According to r2SCAN meta-GGA, a Ga atom (bonded to 4 O; to 5 O without the defect; 3.25 Å from the defect) at interstitial H (charge -1; as a hydroxyl; nearest metals Ga at 2.5 Å, In at 2.8 Å, Zn at 3.1 Å, Ga at 3.2 Å and Zn at 5.4 Å) in low-density amorphous structure of InGaZnO4 at 5.24 grams per cubic centimetre (remark: not checked against measurements; a learned potential made the glass; it may ionize in a larger cell; metals trap two of the electrons, and in HSE06 such forms are almost never as stable as charge +1; includes a lasting rearrangement of the glass; without the cell's charged background, about 0.2 eV higher per unit of positive charge; with the core hole its sign may differ) has an initial-state Ga 1s binding-energy shift (relative to its element's mean in the defect-free film) of 0.61 eV and an initial-state Ga 1s binding-energy shift (relative to the same atom without the defect) of 0.49 eV.

According to r2SCAN meta-GGA, a Ga atom (bonded to 4 O; 3.65 Å from the defect) at interstitial H (charge +1; as a hydroxyl; nearest metals Ga at 2.4 Å, Ga at 2.5 Å, Ga at 3.0 Å, Ga at 3.3 Å and Ga at 3.4 Å) in amorphous Ga2O3 (remark: not checked against measurements; a learned potential made the glass; without the cell's charged background, about 0.2 eV higher per unit of positive charge; with the core hole its sign may differ) has an initial-state Ga 1s binding-energy shift (relative to its element's mean in the defect-free film) of 0.22 eV and an initial-state Ga 1s binding-energy shift (relative to the same atom without the defect) of 0.01 eV.